Computed values

Crystal; Space group; Theory; Result
Na2Cr2USe6; C2/m, #12; r2SCAN meta-GGA; "m_h* (5° from a) 1.7 mₑ; b-axis hole effective mass 4.8 mₑ; m* of holes at 5° from the normal to (001) 7.3 mₑ"
Ni2Rh2Zn3; C2/m; r2SCAN meta-GGA; worst-axis ρ_0λ 16.9 ×10⁻¹⁶ Ω m²
V11Co; Immm, #71; r2SCAN meta-GGA; "relative change in magnetic moment per unit volumetric strain, (dM/M)/(dV/V) 17.9; incompressibility K 188 GPa"
TlTiVCl6; C2/c, #15; r²SCAN+U+rVV10; "Ti–Cl nearest-neighbor distance 2.43 Å; V–Cl nearest-neighbor distance 2.48 Å; Tl–Cl nearest-neighbor distance 3.13 Å"